Calculated properties

At the r2SCAN+rVV10 level, one H2 molecule in ordinary-density a-SiO$_{2}$ constructed with a bond-switching algorithm (transition-state structure in one cell's limiting constriction, whose centre lies 2.53 Å from the nearest atom of the undistorted network, shortest contact 2.58 Å from guest H to host O) (remark: the glass is a bond-switching model) shows a guest harm. vib. freq. (highest, glass fixed) of 4420 cm-1, a 2nd highest harmonic frequency from the guest-only partial Hessian of 520 cm-1, a rigid-host harmonic frequency ω of guest mode 3 (in descending order of frequency) of 210 cm-1 and a 4th highest harmonic frequency of the guest (host atoms fixed) of 190 cm-1.